{"compound": "AlFeO2", "space_group": "R-3m, rhombohedral", "system": "double counting: following, kelvin: 600", "method": "PBEsol+DMFT at 600 K, paramagnetic", "DMFT band gap in the paramagnetic phase [eV]": 0.7, "maximum single-axis long-lived local moment of the paramagnetic phase from DMFT [μ_B]": 3.0, "maximum DMFT instantaneous local moment √⟨m_z²⟩ [μ_B]": 3.11}
{"compound": "ZnGeP2", "space_group": "Pmc2_1, orthorhombic", "experiment": "ZnGeP2 (I-42d): formation enthalpy = -96.7 kJ/mol", "method": "DFT-HSE06", "ΔEf [eV per atom]": -0.26}
{"compound": "LaSr2NaTe4", "space_group": "Pm, monoclinic", "method": "DFT-r2SCAN", "atomic volume [Å³ per atom]": 36.6}
{"compound": "Li3Fe3Te2O12", "space_group": "P1", "method": "r2SCAN+U", "calculated lowest direct bandgap [eV]": 2.12}
{"compound": "Mn4NiO8", "space_group": "R-3m, rhombohedral", "method": "r2SCAN+rVV10", "net magnetization [Bohr magnetons per atom]": 0.46}
{"compound": "AuAg2Cl4", "space_group": "Cmmm, orthorhombic", "method": "r2SCAN+rVV10", "net magnetization [Bohr magnetons per atom]": 0.00}
{"compound": "AuNdSb2", "space_group": "P4/nmm, tetragonal", "method": "r2SCAN+rVV10", "remark": "4f moments left out", "net magnetization [Bohr magnetons per atom]": 0.00}
{"compound": "LaCa2H7", "space_group": "P3m1, trigonal", "method": "DFT-r2SCAN", "calculated lowest direct bandgap [eV]": 2.04}
{"compound": "AlNi4Mn3", "space_group": "I4/mmm, tetragonal", "method": "DFT-PBEsol", "ΔEf [eV per atom]": -0.18}
{"compound": "HfMnN2", "space_group": "P3m1, trigonal", "method": "DFT-r2SCAN", "net magnetization [Bohr magnetons per atom]": 0.00}
{"compound": "V2CH", "space_group": "P3m1, trigonal", "method": "DFT-r2SCAN", "bulk modulus B0 [GPa]": 217}
{"compound": "W2AgTlO8", "space_group": "P-1, triclinic", "method": "DFT-r2SCAN", "ΔEf [eV per atom]": -1.72}
{"compound": "Fe3Li5F12", "space_group": "P1, triclinic", "method": "r2SCAN+U", "remark": "the magnetic order is undecided", "net magnetization [Bohr magnetons per atom]": 0.15}
{"compound": "MnLiF4", "space_group": "P2_1/c, monoclinic", "method": "DFT-r2SCAN", "net magnetization [Bohr magnetons per atom]": 0.00}
{"compound": "SnFe8", "space_group": "R-3, rhombohedral", "method": "DFT-r2SCAN", "ΔEf [eV per atom]": 0.02}
{"compound": "AgS2", "space_group": "Pa-3", "method": "DFT-PBE", "net magnetization [Bohr magnetons per atom]": 0.00}